Computed values

Compound; System; Theory; Remark; Ti 2p3/2 CLS relative to the substrate component [eV]; ΔBE_initial(Ti 2p3/2) vs. substrate peak [eV]; Ti 2p3/2 final-state shift vs. the substrate line [eV]
pristine TiN (100) facet; "surface Ti atom (bonded to 5 N, and to O of the adsorbate; 0.1 Å above the adsorbate-free surface's top heavy atom; one of 2 alike) beside intact adsorbed SO2, adsorbate coverage of 0.86 per nm²"; r²SCAN ΔSCF on r²SCAN+rVV10 geometries; its lab check passed, but had no case like this; 0.61; 0.69; -0.08